First-principles data

DFT (r2SCAN) gives an O atom (bonded to 1 In and 3 Zn; 3.67 Å from the defect) at interstitial H (charge +1; as a hydroxyl; nearest metals Zn at 2.2 Å, Zn at 2.3 Å, Zn at 2.5 Å, Zn at 2.8 Å and Zn at 2.9 Å) in a-InZnO (In:Zn = 1:5) (remark: such values missed their lab check; a learned potential made the glass) a C_Q(¹⁷O) of 1.94 MHz and an EFG tensor asymmetry of 0.72. LDA on r2SCAN+rVV10 geometries predicts that V_N at a (11-20) 180° domain wall in wurtzite GaN (the armchair inversion boundary, charge +1, one defect per 114 Å² of wall, wall moving held flat) (remark: not checked against measurements; uncorrected for its images' field, which can attract the wall) has an energy barrier for the DW to step through the point defect, easy direction of motion of 1.981 eV, a ΔE‡ of the domain-wall step through the defect, harder direction of 1.981 eV, an overall energy barrier for the domain wall to pass the defect, easier direction of 2.578 eV and an E_a for domain-wall motion past the defect (overall, hard direction) of 2.578 eV. DFT (r2SCAN) gives an O atom (bonded to 3 In; 3.83 Å from the defect) at an O vacancy (charge +2; the missing O was bonded to 4 In; nearest metals In at 2.2 Å, In at 2.6 Å, In at 2.7 Å, In at 2.8 Å and In at 3.6 Å) in In2O3 (amorphous) (remark: not checked against measurements; a learned potential made the glass; includes a lasting rearrangement of the glass; without the cell's charged background, about 0.2 eV higher per unit of positive charge; with the core hole its sign may differ) an O 1s binding energy shift in the initial-state approximation, relative to the O mean in the pristine film of 0.04 eV and an initial-state O 1s core-level binding energy shift relative to the same atom in the defect-free structure of -0.18 eV. optB86b-vdW on r2SCAN geometries predicts that Mg solute in MoP [P-6m2] (rich limits set by the pure elements or spontaneous vacancies, ignoring other compounds) (remark: not checked against measurements) has an equilibrium E_a for interstitial diffusion from the ground-state site, Mo-rich of 5.26 eV and an equilibrium E_a for interstitial diffusion from the ground-state site, P-rich of 6.63 eV.